Computed values

Q: What does HSE06 with spin–orbit coupling give for a GaN/Al₀.₈₁₂₅Ga₀.₁₈₇₅N heterostructure on a (0001) Al₀.₈₁₂₅Ga₀.₁₈₇₅N substrate?
A: The CBO (second layer relative to the first layer) is 1.06 eV, the theoretical energy gap of the first layer is 3.31 eV and the theoretical energy gap of the second layer is 5.09 eV.